Computed values

| Crystal | Space group | expt. | Theory | Result |
|---|---|---|---|---|
| K1 Na1 P2 Zn2 | Pmma, No. 51 | - | DFT (r2SCAN) | electronic permittivity 7.33 |
| Na5H5B6O14 | P-1 | - | hybrid DFT (HSE06) | electronic permittivity 2.27; lowest optical vibration at Γ -780 cm⁻¹; highest vibration at Γ, with the longitudinal shift 3358 cm⁻¹ |
| B2 Be1 O6 Th1 | P2$_1$, No. 4 | - | DFT (r2SCAN) | electronic permittivity 3.97; lowest optical vibration at Γ 72 cm⁻¹; highest vibration at Γ, with the longitudinal shift 1206 cm⁻¹; mean frequency of the polar vibrations 130 cm⁻¹ |
| F31 Hf6 Na7 | R$\bar{3}$, No. 148 | - | DFT (r2SCAN) | electronic permittivity 2.35; lowest optical vibration -104 cm⁻¹; highest vibration at Γ, with the longitudinal shift 613 cm⁻¹; largest principal refractive index 1.53; largest principal Born charge of Hf 5.20 e |
| K2 Na1 O4 V1 | P2$_1$/m, No. 11 | - | DFT (r2SCAN) | electronic permittivity 2.68; lowest optical vibration 51 cm⁻¹; highest vibration at Γ, with the longitudinal shift 917 cm⁻¹; polar coupling factor 1/ε∞ − 1/ε0 0.257 |
| Ba1 Cl3 Li1 | Imma, No. 74 | - | DFT (r2SCAN) | electronic permittivity 3.07; lowest optical vibration at Γ 19 cm⁻¹; highest vibration at Γ, with the longitudinal shift 335 cm⁻¹; mean frequency of the polar vibrations 71 cm⁻¹ |
| Pb2 Se1 Te1 | R$\bar{3}$m, No. 166 | - | DFT (LDA) | electronic permittivity 29.15; lowest optical vibration at Γ 49 cm⁻¹; highest vibration at Γ, with the longitudinal shift 133 cm⁻¹; mean Born charge of Pb 5.50 e; largest principal refractive index 5.42 |
| BaCaTi2O6 | R3 | - | DFT (r2SCAN) | electronic permittivity 5.25; lowest optical vibration at Γ 120 cm⁻¹; highest vibration at Γ, with the longitudinal shift 806 cm⁻¹; mean frequency of the polar vibrations 186 cm⁻¹ |
| B2 Na3 O6 Sc1 | P2$_1$/c, No. 14 | - | DFT (r2SCAN) | electronic permittivity 2.88; lowest optical vibration at Γ 54 cm⁻¹; highest vibration at Γ, with the longitudinal shift 1405 cm⁻¹; mean frequency of the polar vibrations 184 cm⁻¹ |
| Be1 Rb2 Se2 | Ibam, No. 72 | - | DFT (r2SCAN) | electronic permittivity 3.81 |
| Bi2 S2 Se1 | P$\bar{3}$m1, No. 164 | - | DFT (r2SCAN) | electronic permittivity 11.33; lowest optical vibration at Γ 41 cm⁻¹; highest vibration at Γ, with the longitudinal shift 256 cm⁻¹; mean frequency of the polar vibrations 78 cm⁻¹ |
| As2 O8 Rb1 Ta1 | P$\bar{3}$m1, No. 164 | - | hybrid DFT (HSE06) | electronic permittivity 2.68; lowest optical vibration at Γ -82 cm⁻¹; highest vibration at Γ, with the longitudinal shift 1089 cm⁻¹ |
| barium tantalum oxynitride | P4mm, No. 99 | - | DFT (r2SCAN) | electronic permittivity 5.40; lowest optical vibration at Γ 129 cm⁻¹; highest vibration at Γ, with the longitudinal shift 880 cm⁻¹; lowest polar vibration 129 cm⁻¹; static birefringence 2.37 |
| thorium nitride chloride | P4/nmm, No. 129 | - | DFT (r2SCAN) | electronic permittivity 5.50 |
| holmium orthovanadate | I4$_1$/a, No. 88 | - | DFT-PBEsol | electronic permittivity 5.13; lowest optical vibration at Γ 115 cm⁻¹; highest vibration at Γ, with the longitudinal shift 902 cm⁻¹; width of negative permittivity between 770 and 1250 cm⁻¹ 94 cm⁻¹ |
| rubidium hexafluoroarsenate | R$\bar{3}$, No. 148 | - | DFT (r2SCAN) | electronic permittivity 2.02 |
| rhombohedral barium titanate | - | BaTiO3 (P4mm): electronic permittivity = 5.8 (square of refractive index) | DFT (r2SCAN) | electronic permittivity 5.25; lowest optical vibration at Γ 170 cm⁻¹; highest vibration at Γ, with the longitudinal shift 708 cm⁻¹ |
| potassium tetraperoxotantalate | I$\bar{4}$2m, No. 121 | - | DFT (r2SCAN) | electronic permittivity 2.60; lowest optical vibration at Γ 43 cm⁻¹; highest vibration at Γ, with the longitudinal shift 901 cm⁻¹; mean frequency of the polar vibrations 54 cm⁻¹ |
| MgAl2Se2S2 | R-3m | - | DFT (r2SCAN) | electronic permittivity 4.86 |
| B3 Be2 O24 P7 | P2, No. 3 | - | DFT (r2SCAN) | electronic permittivity 2.51 |
| Ir1 O6 Sr2 Ta1 | P2$_1$/c, No. 14 | - | DFT (r2SCAN) | electronic permittivity 5.73; lowest optical vibration 74 cm⁻¹; highest vibration at Γ, with the longitudinal shift 838 cm⁻¹; largest principal refractive index 2.40; largest principal Born charge of Ta 8.21 e |
| wolframite-type scandium niobate | P2/c, No. 13 | - | DFT (r2SCAN) | electronic permittivity 4.98; lowest optical vibration 140 cm⁻¹; highest vibration at Γ, with the longitudinal shift 851 cm⁻¹; largest principal refractive index 2.29; largest principal Born charge of Sc 5.15 e |
| F6 Rb3 Tl1 | Fm$\bar{3}$m, No. 225 | - | DFT (r2SCAN) | electronic permittivity 2.09; lowest optical vibration at Γ -96 cm⁻¹; highest vibration at Γ, with the longitudinal shift 493 cm⁻¹ |
| F3 H1 Mg1 Sr1 | Cmc2$_1$, No. 36 | - | hybrid DFT (HSE06) | electronic permittivity 2.28; lowest optical vibration at Γ 74 cm⁻¹; highest vibration at Γ, with the longitudinal shift 1261 cm⁻¹ |